## orthorhombic MgLaNO [Pca2_1]
SevenNet-l3i5 (machine-learned potential) results
G_Hill: 38.75 GPa
polycrystalline Young's modulus (Hill): 102.8 GPa
Poisson's ratio νH in the Hill approximation: 0.326
vL (polycrystal): 5.476 km s⁻¹
S-wave velocity of the polycrystalline material: 2.782 km s⁻¹
Debye temperature from elastic constants: 368.2 K

## CaGa4 [C2/m]
GGA-PBEsol results
calculated bandgap energy: 0.0 eV

## MgLa2Cu4Si3 [P-4m2], In substituting for Mg, 1 in 4
r²SCAN results
density of states within about 0.4 eV of the Fermi energy: 0.384 states/eV per atom

## tetragonal AuO [I4_1/a], oxygen-site sulfur (S(O)), 1 out of 16
r²SCAN results
unit cell dimension a: 6.870 Å
lattice parameter c: 9.906 Å
⟨dNN⟩ (dopant site, 3-fold coordination): 2.271 Å
lattice volume change on a per-atom basis: 2.292 %

## hexagonal TiMoN2 [P6_3/mmc], molybdenum-site tungsten (W(Mo)), 1 out of 8
r²SCAN results
density of states within about 0.4 eV of the Fermi energy: 0.407 states/eV per atom

## triclinic SrGe2O5 [P-1]
DSH results
median optical transition energy E_med: 13.39 eV

## Ba2P [Fd-3m], (001) surface, 6.6 Å film
r2SCAN+SOC results
surface energy σ: 0.3 J/m^2

## orthorhombic Ca2MnO4 (dicalcium manganate) [Pbam]
r²SCAN results
formation energy per atom: -2.8 eV atom⁻¹